{"formula": "SrClBr", "sg": "R-3m, No. 166", "case": "-0.5% equibiaxial strain in (11-20)", "xc": "r2SCAN", "static dielectric constant": 7.6}
{"formula": "CoMn", "sg": "Pm-3m", "xc": "MEAM (force field)", "highest zone-centre vibration of the computed cell [cm⁻¹]": 249.9}
{"formula": "GeTiO4", "sg": "Cc", "xc": "r2SCAN+D3(BJ)", "volume [Å³/atom]": 18.7}
{"formula": "Sc2GaAlN4", "sg": "P2/m, No. 10", "xc": "PET-OMat-S (machine-learned potential)", "bulk modulus [GPa]": 202}
{"formula": "ZrVO4", "sg": "Pc, No. 7", "xc": "HSE06", "volume [Å³/atom]": 10.6}
{"formula": "Ta2W2Re", "sg": "I4mm", "xc": "optB88-vdW", "density of states within about 0.2 eV of the Fermi level [states/eV per atom]": 0.340}
{"formula": "RbCdBiI6", "sg": "P312", "xc": "r2SCAN", "volume [Å³/atom]": 47.9}
{"formula": "YScIn2N4", "sg": "C2/m, No. 12", "xc": "MACE-MPA-0 (machine-learned potential)", "volume [Å³/atom]": 13.1}